r²SCAN gives V2Mo (Fmmm) a density ρ of 7.81 g/cm^3, a ΔE vs. competing phases of 34 meV per atom, an atomization energy per atom of 5.06 eV per atom and an electronic DOS g(EF) of 1.04 per eV per atom. r2SCAN+rVV10 gives Bi2O2Te (I4/mmm) a density ρ of 9.54 g/cm^3, a ΔE vs. competing phases of -30 meV per atom and an atomization energy per atom of 3.64 eV per atom. r2SCAN+rVV10 gives TaHfSe (P4/nmm) a density ρ of 12.21 g/cm^3, a ΔE vs. competing phases of 44 meV per atom, an atomization energy per atom of 6.78 eV per atom and an electronic DOS g(EF) of 0.62 per eV per atom. r2SCAN+rVV10 predicts that TcCr2Se4 (C2/m) has a density ρ of 6.50 g/cm^3, a ΔE vs. competing phases of 83 meV per atom, an atomization energy per atom of 4.19 eV per atom and an electronic DOS g(EF) of 0.13 per eV per atom.